DFT results

Within HSE06, KVO2F2 (P21/m) is found to have a calculated E_g^dir of 3.92 eV. RbZn2AsTe (P4/mmm) was studied in HSE06, where its calculated E_g^dir equals 1.63 eV, its volumetric mass density equals 5.01 g/cm^3 and its energy relative to competing phases equals 6 meV atom⁻¹.